First-principles data

compound  system  method  remark  switching barrier E_b [meV per formula unit]  energy of the switched state relative to the initial state, with the dopant sites unchanged [meV per formula unit]  half the switched polarization along c [μC/cm2]
polar Pca2₁ phase of HfO2 with 3.12 cat.% Ca and compensating vacancies on 1.56% of O sites  (001) film at 0% biaxial strain, one quasi-random Hf31CaO63 cell, uniform polarization reversal with the polar and spacer layers swapping roles  r2SCAN  not checked against measurements  43.7  17.0  48.4